DFT results

tetragonal BaLa₂MnS₅ [I4/mcm] by r2SCAN meta-GGA => net magnetic moment μ 0.00 μ_B/atom
monoclinic BaAgMgF₆ [C2/m] by r2SCAN meta-GGA => net magnetic moment μ 0.00 μ_B/atom
tetragonal Ca₅Si₃F [I4/mcm] by r2SCAN meta-GGA => net magnetic moment μ 0.11 μ_B/atom
monoclinic PuHCl₅ [C2/c] by r²SCAN+rVV10 => net magnetic moment μ 0.57 μ_B/atom
tetragonal Ti₅ZnAl₄ [P4/mmm] by r2SCAN meta-GGA => net magnetic moment μ 0.20 μ_B/atom
Pd2Pt9Ag [P4/mmm] by r2SCAN meta-GGA => net magnetic moment μ 0.10 μ_B/atom
Fe2RuZnN [P4/mmm] by r2SCAN meta-GGA => net magnetic moment μ 0.00 μ_B/atom
tetragonal Zr₂TiGa₂ [P4/mbm] by r2SCAN meta-GGA => net magnetic moment μ 0.00 μ_B/atom
orthorhombic VPt [Pmma] by r2SCAN meta-GGA => net magnetic moment μ 0.00 μ_B/atom
monoclinic TlPuCl₅ [C2/c] by r²SCAN+rVV10 => net magnetic moment μ 0.57 μ_B/atom
V5Cr4Ga [P4/mmm] by r2SCAN meta-GGA => net magnetic moment μ 0.00 μ_B/atom
tetragonal NaAcTc₂O₈ [I4̄] by r2SCAN meta-GGA => net magnetic moment μ 0.00 μ_B/atom